tetragonal Au5GaMg2 (I4/mmm, tetragonal)
functional: DFT (r2SCAN)
average Mg Bader charge: 1.64 e
average Au Bader charge: -0.72 e
average Ga Bader charge: 0.31 e

orthorhombic La4O4Sb3 (Amm2, orthorhombic)
functional: DFT (r2SCAN)
average La Bader charge: 1.98 e
average Sb Bader charge: -0.82 e
average O Bader charge: -1.37 e

triclinic F19Fe10O (P1, triclinic)
functional: r2SCAN+U
average Fe Bader charge: 1.64 e
average O Bader charge: -1.21 e
average F Bader charge: -0.80 e

triclinic BaFe4HoO7 (P1, triclinic)
functional: r2SCAN+U
average Ba Bader charge: 1.58 e
average Ho Bader charge: 2.21 e
average Fe Bader charge: 1.45 e
average O Bader charge: -1.37 e

NaZnSiO3(OH) (P212121)
functional: DFT (r2SCAN)
average Na Bader charge: 0.90 e
average Zn Bader charge: 1.36 e
average H Bader charge: 0.64 e
average Si Bader charge: 3.31 e
average O Bader charge: -1.55 e

tetragonal Hf2MgNb (P4/mmm, tetragonal)
functional: DFT (r2SCAN)
average Mg Bader charge: 1.17 e
average Hf Bader charge: -0.07 e
average Nb Bader charge: -1.03 e

rhombohedral N3Pr3Se2Si (R-3, rhombohedral)
functional: DFT (r2SCAN)
average Pr Bader charge: 1.97 e
average Si Bader charge: 3.15 e
average N Bader charge: -2.12 e
average Se Bader charge: -1.35 e

orthorhombic Ba5PSb2 (Pnma, orthorhombic)
functional: r2SCAN+rVV10
average Ba Bader charge: 1.14 e
average Sb Bader charge: -1.90 e
average P Bader charge: -1.92 e